Simulation summary

Compound & Case & Theory & Remark & Defect level (+3/+2) above EV of a-Al2O3 [eV] \\
\hline
an O vacancy with added H near the interface of amorphous Al2O3 on amorphous SiO2 & 2.1 Å into the amorphous Al2O3 from interface 1 & HSE06 & one site in one model; a metastable level; the passivant doesn't stay bonded at the defect; an unsure charge correction; its depth differs with its charge; this method missed its lab check & 3.61 \\